With r2SCAN+rVV10, we obtain for Ba4FeCoO6 [C2/m] a net spin moment of 0.4 Bohr magnetons per atom.

Calculations on molybdenum triboride [R-3m] (+1.6% biaxial strain in the (0001) plane) with SCAN yield a DOS within ~0.2 eV of EF of 0.109 states/eV per atom.

Calculations on Cd2HgS3 [P-4m2] with PET-OMat-S (machine-learned potential) yield a volume per atom of 26 Å³/atom.

Calculations on Ti2PdCu [P4/mmm] with HSE06 yield a calculated VBM–CBM gap of 0.0 eV.